Simulation summary

r2SCAN meta-GGA gives gamma-ZrH (P42/mmc) a highest Γ-point phonon frequency without LO–TO splitting of 1316 cm^-1, a frequency of the lowest-lying optical mode of 150 cm^-1 and a H vibrational wavenumber (in phase with its own images) of 1230 cm^-1.
at 1064 nm, r2SCAN carried to HSE06's gap by Miller's rule gives NaZn₂AlO₄ (I4̄2m) (wavelength: 1064) an effective nonlinear coefficient d_eff at 1064 nm in the optimum phase-matching direction of 0.00 pm/V, a d_eff²/n³ for phase-matched SHG at 1064 nm of 0.00 pm²/V², a Kurtz–Perry effective NLO coefficient d_KP at a fundamental wavelength of 1064 nm of 1.22 pm/V and a largest nonlinear optical coefficient d at 1064 nm with all waves polarised in the same direction of 1.67 pm/V.
a calculation of effective masses (r2SCAN on HSE06's structure, without spin-orbit coupling) gives KAg (Fm3̄m) a mean hole effective mass m_h* of 1.31 m₀, a conduction-band density of states effective mass of 1.06 m₀, a m*_e along the lightest axis of 0.30 m₀, a maximum directional electron effective mass of 0.30 m₀, a splitting between the lowest and next conduction bands at the conduction band minimum of 3.24 eV and a hole density-of-states effective mass of 5.23 m₀.
rev-vdW-DF2 gives Zr3Po3I2Cl12 (P2) a mean atomic volume of 31.9 Å3/atom.
r2SCAN meta-GGA predicts that SrY₄As₄ (I4/mmm) has a theoretical bandgap energy of 0.00 eV.
r2SCAN+rVV10 gives SrFe₂P₂ (I4/mmm) a density of 4.98 g/cm³, a signed distance to the hull of all other phases (positive above) of -83 meV/atom, an atomization energy per atom of 4.57 eV atom⁻¹ and a density of states at the Fermi level of 0.14 per eV per atom.
r2SCAN meta-GGA predicts that Rb₆(TeO₃)TeF₂ (R3m) has a density of 3.93 g/cm³, a signed distance to the hull of all other phases (positive above) of 29 meV/atom and an atomization energy per atom of 3.38 eV atom⁻¹.
anisotropic Eliashberg theory in PBEsol predicts that Zr₂As₃Se (P4mm) has a T_c (aniso. Eliashberg) of 0.0 K.
r2SCAN's bands with HSE06's correction to the gap (without spin-orbit coupling) gives PbGeTe2 (R3m) (temperature: 300, doping: 19) a theoretical E_CBM − E_VBM of the bands used (negative for an overlap) of 1.08 eV.
r2SCAN meta-GGA predicts that NaAu(IO₃)₄ (C2) has a formation energy of -0.42 eV atom⁻¹.
r2SCAN+rVV10 predicts that K₂TiBr₆ (Fm3̄m) has a mean atomic volume of 30.1 Å3/atom.
r2SCAN+D4 predicts that SbOF (Ama2) has a formation energy of -1.91 eV atom⁻¹.
DFT (PBEsol) predicts that Ni₃Si₆As₂P₇ (Imm2) has a direction-averaged CLTE (PBEsol, full QHA, T = 300 K) of 2.9 ppm/K and a degree of compensation of positive thermal expansion by NTE modes at T = 300 K, calculated with PBEsol of 49 %.
the learned potential PET-MAD, at its own relaxed structure and not DFT's predicts that HfMo₆Ga (Pm3̄) has an equilibrium volume predicted by a machine-learned interatomic potential of 16.07 Å3/atom, a MLIP formation energy (MLIP-relaxed structures) of 0.002 eV atom⁻¹ and a MLIP energy above competing phases (MLIP-relaxed structures) of 162 meV/atom.
r2SCAN meta-GGA predicts that Ti₂SnO₆ (C2/c) has a net magnetic moment μ of 0.00 μB per atom.
DFT (PBEsol) predicts that ScZrRh₅P₂ (P4/mmm) (wavelength: 450, thickness: 10) has a minimum plasma energy over polarizations of 2.96 eV, a reflectivity R(λ = 450 nm) of 56 %, a localised surface plasmon Q factor (−ε_1/ε_2) for 450 nm light of 0.14, a lightness in CIE L*a*b* colour space of 80, an a* (+ red, − green) of 0.00 and a b* of 1.